Computed values

AM05 run on ordered Mg0.5Cd0.5Te (P-4m2, No. 115) (remark: doubtful: it includes the strain energy of another functional's geometry) finished: excess enthalpy over a mechanical mixture of F-43m CdTe and F-43m MgTe = 1.846 meV atom⁻¹